Computed values

PBEsol + Kubo-Greenwood run on WSi2 (I4/mmm), antisite disorder, long-range order parameter 0.76, where 1 is ordered and 0 random, atoms at rest, averaged over directions (remark: not checked against measurements; the true value may be far higher, owing to localization; the host has few or slow carriers, so it may be off severalfold; spin-orbit coupling, which is left out, would probably raise it) finished: residual (zero-temperature) resistivity = 300 micro-ohm cm
PBEsol + Kubo-Greenwood run on MoSi2 (I4/mmm), antisite disorder, long-range order parameter 0.76, where 1 is ordered and 0 random, atoms at rest, averaged over directions (remark: not checked against measurements; the true value may be far higher, owing to localization; the host has few or slow carriers, so it may be off severalfold; run without spin, though such a defect may be magnetic) finished: residual (zero-temperature) resistivity = 399 micro-ohm cm
LDA + Kubo-Greenwood on PBEsol geometries run on Al8Mo3 (C2/m), antisite disorder, long-range order parameter 0.01, where 1 is ordered and 0 random, atoms at rest, averaged over directions (remark: not checked against measurements; a cell changed shape, which a film might not allow) finished: residual (zero-temperature) resistivity = 142 micro-ohm cm
r²SCAN + Kubo-Greenwood on PBEsol geometries run on IrAl₃ (P6₃/mmc, No. 194), anti-site disordering, chemical long-range order 0.00 on a scale from 0 for random to 1 for ordered, stationary atoms, mean over directions (remark: not checked against measurements; the perfect host distorts too; the lattice partly rebuilt itself on relaxing; a cell changed shape, which a film might not allow; not fully relaxed) finished: residual (zero-temperature) resistivity = 206 micro-ohm cm
r²SCAN + Kubo-Greenwood on PBEsol geometries run on WC (P6̄m2, No. 187), H randomly substituted for C, 5.9 defects per 100 lattice sites, i.e. 12% of the C sublattice, static lattice, directionally averaged (remark: not checked against measurements; the extrapolation to zero broadening is over 20% unsure) finished: residual (zero-temperature) resistivity = 112 micro-ohm cm, specific residual resistivity of the defects ρ0/c = 19 μΩ cm per % of sites
r²SCAN + Kubo-Greenwood on PBEsol geometries run on NbSi₂ (P6₂22, No. 180), random distribution of silicon vacancies, 3.2 defects per 100 lattice sites, i.e. 5% of the Si sublattice, static lattice, directionally averaged (remark: not checked against measurements) finished: residual (zero-temperature) resistivity = 129 micro-ohm cm, specific residual resistivity of the defects ρ0/c = 41 μΩ cm per % of sites
LDA + Kubo-Greenwood on PBEsol geometries run on AlRu (Pm3̄m, No. 221), S randomly substituted for Al, 11.8 defects per 100 lattice sites, i.e. 24% of the Al sublattice, static lattice, directionally averaged (remark: not checked against measurements) finished: residual (zero-temperature) resistivity = 50.2 micro-ohm cm, specific residual resistivity of the defects ρ0/c = 4.3 μΩ cm per % of sites
LDA + Kubo-Greenwood on PBEsol geometries run on LiAl₃ (Pm3̄m, No. 221), Al randomly substituted for Li, 5.8 defects per 100 lattice sites, i.e. 23% of the Li sublattice, static lattice, directionally averaged (remark: not checked against measurements) finished: residual (zero-temperature) resistivity = 8.2 micro-ohm cm, specific residual resistivity of the defects ρ0/c = 1.4 μΩ cm per % of sites
LDA + Kubo-Greenwood on PBEsol geometries run on RhSi (P213), antisite disorder, long-range order parameter 0.75, where 1 is ordered and 0 random, atoms at rest, averaged over directions (remark: not checked against measurements; the true value may be far higher, owing to localization; may be somewhat high, as the method gives the perfect crystal a resistivity too; the host has few or slow carriers, so it may be off severalfold; the lattice partly rebuilt itself on relaxing; not fully relaxed) finished: residual (zero-temperature) resistivity = 311 micro-ohm cm
PBEsol + Kubo-Greenwood run on ZrSi (Cmcm, No. 63), random distribution of silicon vacancies, 6.2 defects per 100 lattice sites, i.e. 12% of the Si sublattice, static lattice, directionally averaged (remark: not checked against measurements) finished: residual (zero-temperature) resistivity = 150 micro-ohm cm, specific residual resistivity of the defects ρ0/c = 24 μΩ cm per % of sites
r²SCAN + Kubo-Greenwood on PBEsol geometries run on Mo₃Si (Pm3̄n, No. 223), Si randomly substituted for Mo, 12.0 defects per 100 lattice sites, i.e. 16% of the Mo sublattice, static lattice, directionally averaged (remark: not checked against measurements) finished: residual (zero-temperature) resistivity = 120 micro-ohm cm, specific residual resistivity of the defects ρ0/c = 10 μΩ cm per % of sites
LDA + Kubo-Greenwood on PBEsol geometries run on Ir (Fm-3m), randomly placed interstitial H atoms, 5.8 per 100 lattice sites, atoms at rest, averaged over directions (remark: not checked against measurements; the extrapolation to zero broadening is over 20% unsure; spin-orbit coupling, which is left out, would probably raise it) finished: residual (zero-temperature) resistivity = 1.3 micro-ohm cm, specific residual resistivity of the defects ρ0/c = 0.23 μΩ cm per % of sites